At the r2SCAN (on a learned potential's structures, which DFT didn't relax again where its forces were small, with any size correction from that potential's own relaxations) level, chalcopyrite MgSiN2 (ion: Mg, by: vacancy, directions: 1) shows a Mg vacancy migration barrier along the lowest-energy path of 0.36 eV.